DFT results

According to r2SCAN, cleavage through a sheet of As on Al sites in the (111) plane of Al [Fm-3m] (3.63 As per nm² or 1 per 4 primitive cells of the plane, neutral cell, cut between atomic planes 2.30 Å apart, with As in the crystal before cleaving) (remark: estimated from the stress that remains) has a sheet-normal dilatation of 0.11 Å.